Calculated properties

PdAl in R3̄m was studied in MACE-MPA-0 (machine-learned potential), where its atomic volume equals 14 Å^3/atom.